First-principles data

With PBE, we obtain for Na4PdAu3Pb4 [C222] (remark: doubtful: it includes the strain energy of another functional's geometry) a formation energy referenced to the Fmmm phases of NaAuPb and NaPdPb of -3.065 meV per atom.